First-principles data

* YbBO3 (R-3c, #167): r2SCAN meta-GGA (remark: the magnetic order is undecided) net magnetization 0.20 Bohr magnetons per atom
* Ni2La2Se5 (Cmc2_1, #36): r²SCAN+rVV10 net magnetization 0.00 Bohr magnetons per atom